First-principles data

Q: What does evGW@r2SCAN give for monoclinic Sc2S3 (scandium sesquisulfide) (space group C2/c, No. 15)?
A: The theoretical bandgap is 3.01 eV.
In experiments on Sc2S3 (Fddd), the band gap is 2.8 eV.

Q: What does DD-r2SCANH give for monoclinic ZrKO3 (space group C2/m, No. 12)?
A: The theoretical bandgap is 6.27 eV.

Q: What does hybrid DFT (HSE06) give for tetragonal PtLaAs (space group I41md, No. 109)?
A: The lowest q = 0 optical phonon frequency ν_opt (minus sign if imaginary) is 41.76 cm^-1.

Task: estimate the SCAN result for cubic PtMoNbTi (space group F-43m, No. 216).
Answer: E_form -0.59 eV/atom